SnAlCu₆ (Pmm2, no. 25) was studied in SevenNet-0 (machine-learned potential), where its ΔEf equals -0.09 eV/atom.
SnZrHfTe₆ (P3m1, no. 156) was studied in r²SCAN+D3(BJ), where its ΔEf equals -0.72 eV/atom.
GaAg (R-3m, no. 166) was studied in MACE-MPA-0 (machine-learned potential), where its ΔEf equals -0.02 eV/atom.
Ga₂AlInAs₂Sb₂ (Pm, no. 6) was studied in LDA, where its ΔEf equals -0.21 eV/atom.
Within GGA-PBEsol, PbGeZrTiO₆ (Pmm2, no. 25) is found to have a ΔEf of -2.37 eV/atom.
Within RPBE, PtAu₂Ag (F-43m, no. 216) is found to have a ΔEf of 0.05 eV/atom.
Within GGA-PBEsol, SnTi₂BaO₆ (P4/mmm, no. 123) is found to have a ΔEf of -2.76 eV/atom.
Within PBEsol+SOC, Mo₂Nb (P-3m1, no. 164) (remark: doubtful: it includes the strain energy of another functional's geometry) is found to have a ΔEf of 0.30 eV/atom.